First-principles data

DFT-PBEsol gives a substitutional Ba impurity (Ba_C) in diamond (carbon) (neutral) (remark: from a small supercell, whose images affect the defect strongly) a distance from Ba to C (the nearest C) of 1.94 Å, a stretching force constant between Ba and C (the nearest C) of 20.0 eV/Å², a distance from Ba to C (the 2nd to 4th nearest C) of 2.07 Å and a stretching force constant between Ba and C (the 2nd to 4th nearest C) of 18.5 eV/Å².